1. low-density amorphous InGaZnO$_4$ (4.75 g/cm³), O atom (bonded to 4 In at 2.08 to 2.56 Å), defect-free, quenched sample 1: LAK on r2SCAN geometries (remark: such values missed their lab check; a learned potential made the glass) ¹⁷O quadrupolar coupling constant C_Q 1.77 MHz